Simulation summary

We ran r2SCAN meta-GGA on VCuAl2 [P4/mmm] and found that its room-temperature resistivity is 9 μΩ·cm.

When AsSc₃Se₃Te₃ [R3m] is calculated with rVV10, the hole effective mass (harmonic mean over directions) is 0.339 mₑ.

When ZrPtCoAl [F-43m] is calculated with HISS (remark: not the ground state), the theoretical band-gap energy is 0.0 eV.

We ran PET-OMat-S (machine-learned potential) on Al₄Ba₂Ga₃InSr₂ [I4mm] and found that its incompressibility is 28 GPa.

We ran WC on Br₆K₂LaRb [R3] ((0001)-plane biaxial strain: +1%) and found that its strain energy Es is 0.540 meV/atom and its average in-plane stress (σxx + σyy)/2 (tensile > 0) is 0.218 GPa.

We ran r2SCAN meta-GGA on SiV [P2₁3] and found that its cell volume per atom is 13 Å³/atom.

When HfSnS4 [P3m1] (+4.5% uniaxial strain along [1-100], other dimensions held) is calculated with HSE06+D3, the theoretical band-gap energy is 2.0 eV.

We ran HSE06 hybrid DFT on AsZr₂ [P6̄2m] (lattice fixed to that of Ti₂As) (remark: doubtful: the average over energy may be far from the value at the Fermi level itself, and can even change the other way) and found that its DOS near EF (about ±0.2 eV) is 0.360 states/eV per atom.